Simulation summary

Calculations on ZnBeSe2 (space group P-4m2) with r2SCAN yield a low-frequency dielectric constant of 8.6. Calculations on B4C (space group Cm, no. 8) with r2SCAN yield a low-frequency dielectric constant of 7.8. In the lab, B4C (rhombohedral, R-3m) shows a static permittivity of 10.